Relaxed structures from a DFT study of these cases, among others:
- a parallel bilayer of GaSe-type AlSe on ZrS2 in AbC AbbA stacking; sites lettered from the bottom, anions in capitals, strained to a common lattice
- a parallel bilayer of GaSe-type AlSe on ZrS2 in AbC BccB stacking; sites lettered from the bottom, anions in capitals, strained to a common lattice
- a parallel bilayer of GaSe-type AlSe on ZrS2 midway between AbC AbbA and AbC BccB stacking; sites lettered from the bottom, anions in capitals, strained to a common lattice
- a parallel bilayer of GaSe-type AlSe on ZrS2 in AbC CaaC stacking; sites lettered from the bottom, anions in capitals, strained to a common lattice
- a parallel bilayer of GaSe-type AlSe on ZrS2 sliding from AbC AbbA to AbC BccB stacking; sites lettered from the bottom, anions in capitals, strained to a common lattice
- a parallel bilayer of GaSe-type AlSe on ZrS2 with its upper layer shifted 1/6 of the cell's long diagonal from AbC CaaC stacking; sites lettered from the bottom, anions in capitals, strained to a common lattice
- a parallel bilayer of GaSe-type AlSe on ZrS2 with its upper layer shifted 5/12 of the cell's long diagonal from AbC CaaC stacking; sites lettered from the bottom, anions in capitals, strained to a common lattice
- a parallel bilayer of GaSe-type AlSe on ZrS2 with its upper layer shifted 7/12 of the cell's long diagonal from AbC CaaC stacking; sites lettered from the bottom, anions in capitals, strained to a common lattice

They can include metastable forms, forms that only their symmetry keeps from distorting, and reference structures, such as a clean host or a free molecule. Many lattices were held, and may come from another functional.

A free-standing sheet (2 S and 1 Zr atoms), relaxed in r2SCAN+rVV10:
3
Lattice="3.2127 -1.8548 0 3.2127 1.8548 0 0 0 17" pbc="T T F"
S 0 0 7.073
Zr 2.142 0 8.5
S 4.284 0 9.927

A free-standing sheet (2 Al and 2 Se atoms), relaxed in r2SCAN+rVV10:
4
Lattice="3.2127 -1.8548 0 3.2127 1.8548 0 0 0 19" pbc="T T F"
Se 0 0 7.05
Al 2.142 0 8.211
Al 2.142 0 10.789
Se 0 0 11.95

A free-standing sheet (2 Al, 2 S, 2 Se and 1 Zr atoms), relaxed in r2SCAN+rVV10:
7
Lattice="3.2127 -1.8548 0 3.2127 1.8548 0 0 0 25" pbc="T T F"
S 0 0 6.749
Zr 2.142 0 8.176
S 4.284 0 9.603
Se 4.284 0 13.339
Al 0 0 14.5
Al 0 0 17.078
Se 4.284 0 18.239

A free-standing sheet (2 Al, 2 S, 2 Se and 1 Zr atoms), relaxed in r2SCAN+rVV10 with the layers' lateral shift held:
7
Lattice="3.2127 -1.8548 0 3.2127 1.8548 0 0 0 25" pbc="T T F"
S 0 0 6.868
Zr 2.145 0 8.295
S 4.28 0 9.722
Se 5.369 0 13.229
Al 1.081 0 14.391
Al 1.059 0 16.969
Se 5.342 0 18.13

A free-standing sheet (2 Al, 2 S, 2 Se and 1 Zr atoms), relaxed in r2SCAN+rVV10:
7
Lattice="3.2127 -1.8548 0 3.2127 1.8548 0 0 0 25" pbc="T T F"
S 0 0 7.037
Zr 2.142 0 8.463
S 4.284 0 9.892
Se 0 0 13.037
Al 2.142 0 14.197
Al 2.142 0 16.775
Se 0 0 17.936

A free-standing sheet (2 Al, 2 S, 2 Se and 1 Zr atoms), relaxed in r2SCAN+rVV10 with the layers' lateral shift held:
7
Lattice="3.2127 -1.8548 0 3.2127 1.8548 0 0 0 25" pbc="T T F"
S 6.424 0 6.998
Zr 2.141 0 8.425
S 4.285 0 9.853
Se 0.528 0 13.083
Al 2.672 0 14.244
Al 2.683 0 16.822
Se 0.542 0 17.983

A free-standing sheet (2 Al, 2 S, 2 Se and 1 Zr atoms), relaxed in r2SCAN+rVV10 with the layers' lateral shift held:
7
Lattice="3.2127 -1.8548 0 3.2127 1.8548 0 0 0 25" pbc="T T F"
S 6.425 0 6.968
Zr 2.143 0 8.394
S 4.283 0 9.822
Se 1.069 0 13.112
Al 3.212 0 14.272
Al 3.213 0 16.85
Se 1.072 0 18.011

A free-standing sheet (2 Al, 2 S, 2 Se and 1 Zr atoms), relaxed in r2SCAN+rVV10 with the layers' lateral shift held:
7
Lattice="3.2127 -1.8548 0 3.2127 1.8548 0 0 0 25" pbc="T T F"
S 0 0 6.971
Zr 2.144 0 8.397
S 4.282 0 9.825
Se 1.611 0 13.104
Al 3.752 0 14.265
Al 3.744 0 16.843
Se 1.602 0 18.003

A free-standing sheet (2 Al, 2 S, 2 Se and 1 Zr atoms), relaxed in r2SCAN+rVV10:
7
Lattice="3.2127 -1.8548 0 3.2127 1.8548 0 0 0 25" pbc="T T F"
S 0 0 6.974
Zr 2.142 0 8.401
S 4.284 0 9.829
Se 2.142 0 13.083
Al 4.284 0 14.244
Al 4.284 0 16.822
Se 2.142 0 17.983

A free-standing sheet (2 Al, 2 S, 2 Se and 1 Zr atoms), relaxed in r2SCAN+rVV10 with the layers' lateral shift held:
7
Lattice="3.2127 -1.8548 0 3.2127 1.8548 0 0 0 25" pbc="T T F"
S 0 0 6.858
Zr 2.138 0 8.285
S 4.287 0 9.713
Se 3.199 0 13.236
Al 5.344 0 14.398
Al 5.366 0 16.976
Se 3.225 0 18.136

A free-standing sheet (2 S and 1 Zr atoms), relaxed in rev-vdW-DF2:
3
Lattice="3.2105 -1.8536 0 3.2105 1.8536 0 0 0 17" pbc="T T F"
S 0 0 7.066
Zr 2.14 0 8.5
S 4.281 0 9.934

A free-standing sheet (2 Al and 2 Se atoms), relaxed in rev-vdW-DF2:
4
Lattice="3.2104 -1.8536 0 3.2104 1.8536 0 0 0 19" pbc="T T F"
Se 0 0 7.017
Al 2.14 0 8.21
Al 2.14 0 10.79
Se 0 0 11.983

A free-standing sheet (2 Al, 2 S, 2 Se and 1 Zr atoms), relaxed in rev-vdW-DF2:
7
Lattice="3.2105 -1.8536 0 3.2105 1.8536 0 0 0 26" pbc="T T F"
S 0 0 7.269
Zr 2.14 0 8.703
S 4.281 0 10.138
Se 4.281 0 13.766
Al 0 0 14.96
Al 0 0 17.541
Se 4.281 0 18.734

A free-standing sheet (2 Al, 2 S, 2 Se and 1 Zr atoms), relaxed in rev-vdW-DF2 with the layers' lateral shift held:
7
Lattice="3.2105 -1.8536 0 3.2105 1.8536 0 0 0 26" pbc="T T F"
S 0 0 7.392
Zr 2.144 0 8.825
S 4.277 0 10.261
Se 5.368 0 13.654
Al 1.083 0 14.848
Al 1.056 0 17.429
Se 5.336 0 18.622

A free-standing sheet (2 Al, 2 S, 2 Se and 1 Zr atoms), relaxed in rev-vdW-DF2:
7
Lattice="3.2105 -1.8536 0 3.2105 1.8536 0 0 0 26" pbc="T T F"
S 0 0 7.547
Zr 2.14 0 8.98
S 4.281 0 10.419
Se 0 0 13.471
Al 2.14 0 14.664
Al 2.14 0 17.245
Se 0 0 18.438

A free-standing sheet (2 Al, 2 S, 2 Se and 1 Zr atoms), relaxed in rev-vdW-DF2 with the layers' lateral shift held:
7
Lattice="3.2105 -1.8536 0 3.2105 1.8536 0 0 0 26" pbc="T T F"
S 6.42 0 7.519
Zr 2.14 0 8.952
S 4.282 0 10.39
Se 0.525 0 13.51
Al 2.668 0 14.703
Al 2.684 0 17.284
Se 0.544 0 18.477

A free-standing sheet (2 Al, 2 S, 2 Se and 1 Zr atoms), relaxed in rev-vdW-DF2 with the layers' lateral shift held:
7
Lattice="3.2105 -1.8536 0 3.2105 1.8536 0 0 0 26" pbc="T T F"
S 6.42 0 7.476
Zr 2.142 0 8.909
S 4.28 0 10.346
Se 1.068 0 13.548
Al 3.209 0 14.742
Al 3.212 0 17.323
Se 1.072 0 18.516

A free-standing sheet (2 Al, 2 S, 2 Se and 1 Zr atoms), relaxed in rev-vdW-DF2 with the layers' lateral shift held:
7
Lattice="3.2105 -1.8536 0 3.2105 1.8536 0 0 0 26" pbc="T T F"
S 6.42 0 7.476
Zr 2.143 0 8.909
S 4.279 0 10.346
Se 1.61 0 13.542
Al 3.749 0 14.736
Al 3.741 0 17.317
Se 1.601 0 18.51

A free-standing sheet (2 Al, 2 S, 2 Se and 1 Zr atoms), relaxed in rev-vdW-DF2:
7
Lattice="3.2105 -1.8536 0 3.2105 1.8536 0 0 0 26" pbc="T T F"
S 0 0 7.485
Zr 2.14 0 8.919
S 4.281 0 10.355
Se 2.14 0 13.518
Al 4.281 0 14.711
Al 4.281 0 17.292
Se 2.14 0 18.485

A free-standing sheet (2 Al, 2 S, 2 Se and 1 Zr atoms), relaxed in rev-vdW-DF2 with the layers' lateral shift held:
7
Lattice="3.2105 -1.8536 0 3.2105 1.8536 0 0 0 26" pbc="T T F"
S 0.001 0 7.38
Zr 2.135 0 8.814
S 4.285 0 10.25
Se 3.196 0 13.663
Al 5.34 0 14.857
Al 5.364 0 17.437
Se 3.223 0 18.63

A free-standing sheet (2 S and 1 Zr atoms), relaxed in optB86b-vdW:
3
Lattice="3.2061 -1.8511 0 3.2061 1.8511 0 0 0 17" pbc="T T F"
S 0 0 7.064
Zr 2.137 0 8.5
S 4.275 0 9.936

A free-standing sheet (2 Al and 2 Se atoms), relaxed in optB86b-vdW:
4
Lattice="3.2061 -1.8511 0 3.2061 1.8511 0 0 0 19" pbc="T T F"
Se 0 0 7.014
Al 2.137 0 8.21
Al 2.137 0 10.79
Se 0 0 11.986

A free-standing sheet (2 Al, 2 S, 2 Se and 1 Zr atoms), relaxed in optB86b-vdW:
7
Lattice="3.2061 -1.8511 0 3.2061 1.8511 0 0 0 26" pbc="T T F"
S 0 0 7.264
Zr 2.137 0 8.7
S 4.275 0 10.137
Se 4.275 0 13.766
Al 0 0 14.963
Al 0 0 17.543
Se 4.275 0 18.74

A free-standing sheet (2 Al, 2 S, 2 Se and 1 Zr atoms), relaxed in optB86b-vdW with the layers' lateral shift held:
7
Lattice="3.2061 -1.8511 0 3.2061 1.8511 0 0 0 26" pbc="T T F"
S 0 0 7.385
Zr 2.141 0 8.821
S 4.271 0 10.259
Se 5.361 0 13.655
Al 1.082 0 14.852
Al 1.054 0 17.432
Se 5.328 0 18.628

A free-standing sheet (2 Al, 2 S, 2 Se and 1 Zr atoms), relaxed in optB86b-vdW:
7
Lattice="3.2061 -1.8511 0 3.2061 1.8511 0 0 0 26" pbc="T T F"
S 0 0 7.537
Zr 2.137 0 8.973
S 4.275 0 10.414
Se 0 0 13.474
Al 2.137 0 14.67
Al 2.137 0 17.251
Se 0 0 18.447

A free-standing sheet (2 Al, 2 S, 2 Se and 1 Zr atoms), relaxed in optB86b-vdW with the layers' lateral shift held:
7
Lattice="3.2061 -1.8511 0 3.2061 1.8511 0 0 0 26" pbc="T T F"
S 6.411 0 7.508
Zr 2.137 0 8.944
S 4.276 0 10.384
Se 0.525 0 13.514
Al 2.665 0 14.71
Al 2.68 0 17.29
Se 0.543 0 18.487

A free-standing sheet (2 Al, 2 S, 2 Se and 1 Zr atoms), relaxed in optB86b-vdW with the layers' lateral shift held:
7
Lattice="3.2061 -1.8511 0 3.2061 1.8511 0 0 0 26" pbc="T T F"
S 6.411 0 7.468
Zr 2.139 0 8.903
S 4.275 0 10.342
Se 1.066 0 13.55
Al 3.205 0 14.747
Al 3.208 0 17.327
Se 1.071 0 18.523

A free-standing sheet (2 Al, 2 S, 2 Se and 1 Zr atoms), relaxed in optB86b-vdW with the layers' lateral shift held:
7
Lattice="3.2061 -1.8511 0 3.2061 1.8511 0 0 0 26" pbc="T T F"
S 6.412 0 7.468
Zr 2.14 0 8.904
S 4.273 0 10.342
Se 1.608 0 13.544
Al 3.745 0 14.741
Al 3.736 0 17.321
Se 1.599 0 18.517

A free-standing sheet (2 Al, 2 S, 2 Se and 1 Zr atoms), relaxed in optB86b-vdW:
7
Lattice="3.2061 -1.8511 0 3.2061 1.8511 0 0 0 26" pbc="T T F"
S 0 0 7.478
Zr 2.137 0 8.913
S 4.275 0 10.352
Se 2.137 0 13.519
Al 4.275 0 14.716
Al 4.275 0 17.296
Se 2.137 0 18.493

A free-standing sheet (2 Al, 2 S, 2 Se and 1 Zr atoms), relaxed in optB86b-vdW with the layers' lateral shift held:
7
Lattice="3.2061 -1.8511 0 3.2061 1.8511 0 0 0 26" pbc="T T F"
S 0.001 0 7.374
Zr 2.133 0 8.81
S 4.279 0 10.248
Se 3.191 0 13.663
Al 5.332 0 14.86
Al 5.357 0 17.44
Se 3.22 0 18.636

A free-standing sheet (2 S and 1 Zr atoms), relaxed in LDA:
3
Lattice="3.1622 -1.8257 0 3.1622 1.8257 0 0 0 17" pbc="T T F"
S 0 0 7.077
Zr 2.108 0 8.5
S 4.216 0 9.923

A free-standing sheet (2 Al and 2 Se atoms), relaxed in LDA:
4
Lattice="3.1622 -1.8257 0 3.1622 1.8257 0 0 0 19" pbc="T T F"
Se 0 0 7.031
Al 2.108 0 8.219
Al 2.108 0 10.781
Se 0 0 11.969

A free-standing sheet (2 Al, 2 S, 2 Se and 1 Zr atoms), relaxed in LDA:
7
Lattice="3.1622 -1.8257 0 3.1622 1.8257 0 0 0 25" pbc="T T F"
S 0 0 6.847
Zr 2.108 0 8.27
S 4.216 0 9.696
Se 4.216 0 13.228
Al 0 0 14.418
Al 0 0 16.981
Se 4.216 0 18.169

A free-standing sheet (2 Al, 2 S, 2 Se and 1 Zr atoms), relaxed in LDA with the layers' lateral shift held:
7
Lattice="3.1622 -1.8257 0 3.1622 1.8257 0 0 0 25" pbc="T T F"
S 6.324 0 6.976
Zr 2.112 0 8.399
S 4.214 0 9.826
Se 5.284 0 13.112
Al 1.065 0 14.302
Al 1.042 0 16.865
Se 5.258 0 18.053

A free-standing sheet (2 Al, 2 S, 2 Se and 1 Zr atoms), relaxed in LDA:
7
Lattice="3.1622 -1.8257 0 3.1622 1.8257 0 0 0 25" pbc="T T F"
S 0 0 7.151
Zr 2.108 0 8.573
S 4.216 0 10.004
Se 0 0 12.916
Al 2.108 0 14.105
Al 2.108 0 16.669
Se 0 0 17.857

A free-standing sheet (2 Al, 2 S, 2 Se and 1 Zr atoms), relaxed in LDA with the layers' lateral shift held:
7
Lattice="3.1622 -1.8257 0 3.1622 1.8257 0 0 0 25" pbc="T T F"
S 6.323 0 7.116
Zr 2.108 0 8.538
S 4.217 0 9.968
Se 0.517 0 12.96
Al 2.628 0 14.149
Al 2.644 0 16.713
Se 0.536 0 17.901

A free-standing sheet (2 Al, 2 S, 2 Se and 1 Zr atoms), relaxed in LDA with the layers' lateral shift held:
7
Lattice="3.1622 -1.8257 0 3.1622 1.8257 0 0 0 25" pbc="T T F"
S 6.323 0 7.068
Zr 2.11 0 8.491
S 4.216 0 9.919
Se 1.051 0 13.001
Al 3.161 0 14.191
Al 3.164 0 16.754
Se 1.056 0 17.942

A free-standing sheet (2 Al, 2 S, 2 Se and 1 Zr atoms), relaxed in LDA with the layers' lateral shift held:
7
Lattice="3.1622 -1.8257 0 3.1622 1.8257 0 0 0 25" pbc="T T F"
S 6.323 0 7.066
Zr 2.111 0 8.488
S 4.215 0 9.916
Se 1.585 0 12.997
Al 3.693 0 14.187
Al 3.686 0 16.75
Se 1.578 0 17.938

A free-standing sheet (2 Al, 2 S, 2 Se and 1 Zr atoms), relaxed in LDA:
7
Lattice="3.1622 -1.8257 0 3.1622 1.8257 0 0 0 25" pbc="T T F"
S 0 0 7.075
Zr 2.108 0 8.497
S 4.216 0 9.925
Se 2.108 0 12.974
Al 4.216 0 14.163
Al 4.216 0 16.727
Se 2.108 0 17.915

A free-standing sheet (2 Al, 2 S, 2 Se and 1 Zr atoms), relaxed in LDA with the layers' lateral shift held:
7
Lattice="3.1622 -1.8257 0 3.1622 1.8257 0 0 0 25" pbc="T T F"
S 0.002 0 6.962
Zr 2.104 0 8.384
S 4.219 0 9.811
Se 3.15 0 13.123
Al 5.261 0 14.313
Al 5.281 0 16.876
Se 3.173 0 18.064

A free-standing sheet (2 Al, 2 S, 2 Se and 1 Zr atoms), relaxed in r2SCAN+rVV10 with the layers' lateral shift held:
7
Lattice="3.2127 -1.8548 0 3.2127 1.8548 0 0 0 25" pbc="T T F"
S 3.212 1.854 6.921
Zr 2.143 -0.003 8.348
S 4.283 0.003 9.776
Se 1.07 0.448 13.165
Al 3.213 0.452 14.326
Al 3.213 0.478 16.904
Se 1.071 0.478 18.064
